Calculated properties

rhombohedral AuScF6 (R-3)
functional: PBEsol
formation energy: -2.30 eV per atom

monoclinic Nb2PdTe6 (C2/m)
functional: vdW-DF3-opt2
formation energy: -0.38 eV per atom

MgK2ZnH6 (Fm-3m)
functional: r²SCAN
formation energy: -0.23 eV per atom

Ti3SSe3Te2 (P3m1)
functional: r²SCAN+D3(BJ)
formation energy: -1.19 eV per atom

MgHg5S5Se (Cm)
functional: PET-OMAD-S (machine-learned potential)
formation energy: -0.38 eV per atom

orthorhombic AlCuPtNi (Pmmm)
functional: OFR2
formation energy: -0.56 eV per atom

chalcopyrite CdSiAs2 (I-42d)
functional: PBEsol+D3(BJ)
remark: doubtful: it includes the strain energy of another functional's geometry
formation energy: -0.04 eV per atom
experiment: formation enthalpy -74.5 kJ/mol

orthorhombic RuNb2TaN4 (Pmm2)
functional: PBEsol
formation energy: -0.87 eV per atom

K3WS4 (I-43m)
functional: LDA
formation energy: -1.05 eV per atom

orthorhombic Li4W3Ta3 (Amm2)
functional: MACE-MPA-0 (machine-learned potential)
remark: doubtful: it relaxed to a cell whose proportions differ from the given one's by over 8%
formation energy: 0.43 eV per atom

cubic AuBa2As (Fm-3m)
functional: BEEF-vdW
formation energy: -1.05 eV per atom

rhombohedral ordered InP0.6Sb0.4 (R3m)
functional: PBEsol
formation energy: -0.10 eV per atom

rhombohedral PbSrNa2I6 (R3)
functional: WC
formation energy: -1.45 eV per atom

rhombohedral Al2In3N3P2 (R3m)
functional: r²SCAN+SOC
formation energy: -0.37 eV per atom

orthorhombic CuYC2 (Amm2)
functional: r²SCAN
formation energy: -0.18 eV per atom

rhombohedral GaCdSbTe (R3m)
functional: LDA
formation energy: -0.21 eV per atom

trigonal Cu8NiTi3 (P-3m1)
functional: r²SCAN
formation energy: 0.03 eV per atom

monoclinic ordered Sc0.5Al0.5N (C2/m)
functional: LDA
formation energy: -1.81 eV per atom

rhombohedral VRbCl6 (R-3)
functional: PBEsol
formation energy: -1.32 eV per atom

tetragonal AgPdY2 (P4/mmm)
functional: MS1
formation energy: -0.68 eV per atom

tetragonal Li2MgSiSe4 (I-42m)
functional: HSE06
formation energy: -1.10 eV per atom

rhombohedral Ta3N2 (R-3c)
functional: MACE-MPA-0 (machine-learned potential)
formation energy: -1.01 eV per atom

cubic RuCa2H6 (Fm-3m)
functional: RPA@r²SCAN
formation energy: -0.62 eV per atom

YbRu2Si2 (I4/mmm)
functional: PBEsol
formation energy: -0.83 eV per atom

double perovskite YBa2SbO6
functional: SevenNet-l3i5+D3(BJ) (machine-learned potential)
formation energy: -2.79 eV per atom

MnP-type SnPd
functional: LDA
remark: doubtful: it includes the strain energy of another functional's geometry
formation energy: -0.58 eV per atom

Y3GaAlN5 (R3m)
functional: HSE06
formation energy: -1.12 eV per atom

rhombohedral ordered Sn0.125Ge0.25Si0.625 (R3m)
functional: r²SCAN
formation energy: 0.08 eV per atom

tetragonal Cu2RhTi (P4/mmm)
functional: PBEsol
formation energy: -0.30 eV per atom

LaZnAl (C2/m)
functional: AM05
remark: doubtful: it includes the strain energy of another functional's geometry
formation energy: -0.30 eV per atom

AgInTeSe (I212121)
functional: HSE06
formation energy: -0.47 eV per atom

tetragonal BiSbOS2 (P4/nmm)
functional: SevenNet-l3i5+D3(BJ) (machine-learned potential)
formation energy: -0.76 eV per atom